| crystal | symmetry | experimental value | method | remark | formation energy per atom [eV/atom] |
|---|---|---|---|---|---|
| ZnHfO3 | R3c | - | PBE | doubtful: it includes the strain energy of another functional's geometry | -2.6 |
| CsInO2 | P63/mmc | - | LAK | doubtful: it includes the strain energy of another functional's geometry | -1.7 |
| HfZrSi2 | Pmc21 | - | LDA | doubtful: it includes the strain energy of another functional's geometry | -1.0 |
| Cu2O | Pn-3m | formation enthalpy = -40.3 kcal/mol (cuprite, 298 K) | r²SCAN | - | -0.5 |